{"compound": "HfZrSn2S8", "space_group": "P2/m", "system": "1 + 1 superlattice", "method": "rev-vdW-DF2", "mean atomic volume [Å³ per atom]": 22.8}
{"compound": "Sn₂Sb₂O₄ICl", "space_group": "Amm2", "method": "DFT-LDA", "calculated band-gap energy [eV]": 1.57}
{"compound": "Ti₆ZnSn", "space_group": "P4/mmm", "system": "1/1 SL", "method": "MACE-MPA-0 (machine-learned potential)", "mean atomic volume [Å³ per atom]": 17.1}
{"compound": "VFe₂Si", "space_group": "F-43m", "method": "GGA-PBEsol", "remark": "doubtful", "formation enthalpy [eV atom⁻¹]": -0.36}
{"compound": "Sc₄Ru₂LiCu", "space_group": "P4/mmm", "system": "1/1 SL", "method": "optB86b-vdW", "remark": "doubtful: it includes the strain energy of another functional's geometry", "formation enthalpy [eV atom⁻¹]": -0.40}
{"compound": "YZn₂AlGa", "space_group": "Pma2", "system": "2/2 SL", "method": "PET-MAD-S 1.6 (machine-learned potential)", "mean atomic volume [Å³ per atom]": 18.0}
{"compound": "Zr3GaN", "space_group": "Cmcm", "method": "r²SCAN", "formation enthalpy [eV atom⁻¹]": -1.21}
{"compound": "YNi2B2C", "space_group": "I4/mmm", "method": "HISS+SOC", "mean density of states in a window of roughly ±0.4 eV centred on EF [states/eV per atom]": 0.324}
{"compound": "Ti₂Pt", "space_group": "I4/mmm", "method": "r²SCAN", "formation enthalpy [eV atom⁻¹]": -0.77}
{"compound": "Mn₂Pd₄SiGe", "space_group": "Amm2", "system": "1/1 SL", "method": "MACE-MPA-0 (machine-learned potential)", "mean atomic volume [Å³ per atom]": 15.0}
{"compound": "Ca₂Cu₃Ga", "space_group": "R-3m", "method": "PET-OMat-S (machine-learned potential)", "formation enthalpy [eV atom⁻¹]": -0.23}
{"compound": "Cd₃MgSe₂S₂", "space_group": "R3m", "system": "2/2 SL", "method": "GGA-PBEsol", "electron band mass [m_e]": 0.11}
{"compound": "Ca2VO3", "space_group": "P-3m1", "method": "r²SCAN+D3(BJ)", "remark": "not the ground state; doubtful: it includes the strain energy of another functional's geometry", "formation enthalpy [eV atom⁻¹]": -2.90}
{"compound": "Li₂AgSb", "space_group": "F-43m", "method": "DFT-LDA", "remark": "doubtful: it includes the strain energy of another functional's geometry", "formation enthalpy [eV atom⁻¹]": -0.49}
{"compound": "CsKCAs₂", "space_group": "C2/m", "system": "4/4 SL", "method": "r²SCAN+D3(BJ)", "formation enthalpy [eV atom⁻¹]": -0.11}
{"compound": "TaTiCo₆", "space_group": "P4/nmm", "system": "2/2 SL", "method": "MACE-MPA-0 (machine-learned potential)", "formation enthalpy [eV atom⁻¹]": -0.20}
{"compound": "Ba₂Au₂GaSn", "space_group": "P2₁/c", "system": "2/2 SL", "method": "PET-MAD-S 1.6 (machine-learned potential)", "mean atomic volume [Å³ per atom]": 27.6}
{"compound": "Nb₂Cd₃Ir₃", "space_group": "R-3m", "system": "2/2 SL", "method": "optPBE-vdW", "calculated band-gap energy [eV]": 0.00}
{"compound": "Hf₄ZnSn", "space_group": "P4/mmm", "system": "1/1 SL", "method": "vdW-DF3-opt1", "calculated band-gap energy [eV]": 0.00}
{"compound": "InBr", "space_group": "Fm-3m", "method": "GGA-PBEsol", "formation enthalpy [eV atom⁻¹]": -0.68, "experimental value": "InBr (Cmcm): formation enthalpy -175.3 kJ/mol, or -0.9084 eV/atom (298 K)"}
{"compound": "Zr₈Cu₂AsP", "space_group": "P422", "system": "1/1 SL", "method": "PET-OMat-S (machine-learned potential)", "elastic Debye temperature θD [K]": 302.2}
{"compound": "Sr2CaIn2Sb4", "space_group": "C2/m", "method": "MACE-MPA-0 (machine-learned potential)", "elastic Debye temperature θD [K]": 153.0}
{"compound": "Ir₂In₃", "space_group": "P-3m1", "method": "PET-OMAD-S (machine-learned potential)", "bulk modulus B0 [GPa]": 141}
{"compound": "Sr₃Ca₃Sn₂O", "space_group": "P-3m1", "system": "2/2 SL", "method": "optB86b-vdW", "remark": "doubtful: it includes the strain energy of another functional's geometry", "formation enthalpy [eV atom⁻¹]": -1.12}
{"compound": "U₂CuNiP₄", "space_group": "P2₁/m", "system": "2/2 SL", "method": "GGA-PBEsol", "Ni–neighbour distance averaged over the 4 closest atoms [angstrom]": 2.324, "Cu–neighbour distance averaged over the 4 closest atoms [angstrom]": 2.361}
{"compound": "Sn₂Pb₂SSeTe₂", "space_group": "R-3m", "system": "4/4 SL", "method": "PET-MAD-S 1.6 (machine-learned potential)", "formation enthalpy [eV atom⁻¹]": -0.46}
{"compound": "Sr2LiCuP2", "space_group": "Pmm2", "system": "2 + 2 superlattice", "method": "GGA-PBEsol", "formation enthalpy [eV atom⁻¹]": -0.87}
{"compound": "Ni2B", "space_group": "P63/mmc", "method": "GGA-PBEsol", "mean density of states in a window of roughly ±0.4 eV centred on EF [states/eV per atom]": 0.599}
{"compound": "Li₂YAg", "space_group": "F-43m", "method": "HSE", "mean density of states in a window of roughly ±0.4 eV centred on EF [states/eV per atom]": 0.818}
{"compound": "Sr2Ag2Pd2ZnGe3", "space_group": "P-4m2", "system": "1 + 1 superlattice", "method": "PET-OMAD-S (machine-learned potential)", "mean atomic volume [Å³ per atom]": 20.0}
{"compound": "Fe4Ti2SiGe", "space_group": "P4/mmm", "system": "3 + 3 superlattice", "method": "PET-OMat-S+D3(BJ) (machine-learned potential)", "mean atomic volume [Å³ per atom]": 11.4}
{"compound": "TiRhNi₄", "space_group": "F-43m", "method": "PET-OMat-S (machine-learned potential)", "bulk modulus B0 [GPa]": 198}